Computed values

| Formula | Theory | Energy difference ΔE with respect to the starting configuration [eV] |
|---|---|---|
| Si: the Si(001) surface with 3 Si added, structure 158cc8 | PBEsol | 0.55 |
| Al2O3: α-Al2O3 with 1 C, 1 Mg and 2 H added, and 2 Al removed, in charge state +2, structure 6c7ba2 | PBEsol | -0.34 |
| MgO: MgO with 1 B, 1 O and 2 H added, and 2 Mg removed, in charge state −1, structure ed25f5 | PBEsol | -7.46 |
| ZrO2: monoclinic ZrO2 with 1 C and 2 Si added, and 2 Zr removed, structure 7b5706 | PBEsol | -0.30 |
| In2O3: In2O3 with 1 N, 2 O and 1 H added, structure cf1811 | PBEsol | -0.07 |
| SiC: 4H-SiC with 1 C, 1 O and 1 P added, in charge state −1, structure 5d3a17 | PBEsol | -0.15 |
| HfO2: monoclinic HfO2 with 2 Ta added, and 2 Hf and 1 O removed, in charge state +2, structure b38d76 | PBEsol | 0.27 |
| SiO2: α-quartz with 2 H added, structure 4410c3 | PBEsol | -1.53 |
| AlN: AlN with 1 Sc and 2 H added, and 1 Al removed, in charge state +2, structure aa36da | PBEsol | -0.08 |
| Ru: the Ru(0001) surface with 1 C and 1 O added, structure 5900eb | PBEsol | -1.17 |
| MoS2: monolayer MoS2 with 3 O added, structure ebea53 | PBEsol | -1.82 |
| TiN: the TiN(001) surface with 1 C, 1 O and 2 H added, and 1 Ti removed, structure e1f9be | DFT (r2SCAN) | -1.39 |